{"formula": "rutile tin dioxide", "case": "Re on the Sn site, most stable configuration of each charge state", "xc": "DFT (r2SCAN)", "remark": "the supercell may bias an open shell's anisotropy; not checked against measurements", "dE_f/dε for biaxial strain in the (001) plane, tension positive, q = 0 [meV/%]": 39, "formation energy change per unit tensile strain under [100] uniaxial stress, defect charge 0 [meV/%]": 8}
{"formula": "monoclinic hafnium oxide", "sg": "P2_1/c", "case": "Ta on the Hf site complexed with Lu on the Hf site, most stable configuration of each charge state", "xc": "DFT (r2SCAN)", "remark": "the supercell may bias an open shell's anisotropy; not checked against measurements", "linear strain dependence of the formation energy under in-plane biaxial tension on (001), defect charge -1, Fermi level pinned at the valence band edge [meV/%]": -74, "strain derivative of the defect formation energy under uniaxial tension along [100], charge state -1, Fermi level at the VBM [meV/%]": -64}
{"formula": "rock-salt magnesium oxide", "case": "Na on the Mg site complexed with N on the O site, most stable configuration of each charge state", "xc": "DFT (r2SCAN)", "remark": "the supercell may bias an open shell's anisotropy; not checked against measurements", "minimum dE_f/dε over defect orientations for biaxial tensile strain in the (001) plane, q = -1, EF at the VBM [meV/%]": -126, "upper bound over defect orientations of the formation energy change per unit tensile biaxial strain in the (001) plane, charge -1, Fermi level at VBM [meV/%]": -116, "lowest slope of formation energy vs. tensile strain among defect orientations, uniaxial stress along [110], charge -1, Fermi level at the valence band maximum [meV/%]": -60, "max ∂E_form/∂ε for [110] uniaxial stress, tension positive, maximum taken over orientations, charge state q = -1, εF = VBM [meV/%]": -55}
{"formula": "α-Al2O3", "sg": "R-3c", "case": "Hf on Al's site next to interstitial O, in its lowest form at each charge", "xc": "DFT (r2SCAN)", "remark": "the supercell may bias an open shell's anisotropy; not checked against measurements", "linear strain dependence of the formation energy under in-plane biaxial tension on (001), defect charge +2, Fermi level pinned at the valence band edge [meV/%]": -408, "lowest slope of formation energy vs. tensile strain among defect orientations, uniaxial stress along [100], charge +2, Fermi level at the valence band maximum [meV/%]": -170, "max ∂E_form/∂ε for [100] uniaxial stress, tension positive, maximum taken over orientations, charge state q = +2, εF = VBM [meV/%]": -127}
{"formula": "α-quartz silica", "sg": "P3_221", "case": "Hf on the Si site complexed with Hf on the Si site, most stable configuration of each charge state", "xc": "DD-r2SCAN", "remark": "the supercell may bias an open shell's anisotropy; depends on the cell's size; not checked against measurements", "linear strain dependence of the formation energy under in-plane biaxial tension on (001), defect charge +1, Fermi level pinned at the valence band edge [meV/%]": -100, "lowest slope of formation energy vs. tensile strain among defect orientations, uniaxial stress along [100], charge +1, Fermi level at the valence band maximum [meV/%]": -81, "max ∂E_form/∂ε for [100] uniaxial stress, tension positive, maximum taken over orientations, charge state q = +1, εF = VBM [meV/%]": 0}
{"formula": "β-gallium oxide", "case": "Zr on the Ga site complexed with Li on the Ga site, most stable configuration of each charge state", "xc": "hybrid DFT (HSE06)", "remark": "the supercell may bias an open shell's anisotropy; not checked against measurements", "linear strain dependence of the formation energy under in-plane biaxial tension on (001), defect charge +1, Fermi level pinned at the valence band edge [meV/%]": -198, "strain derivative of the defect formation energy under uniaxial tension along [100], charge state +1, Fermi level at the VBM [meV/%]": -61}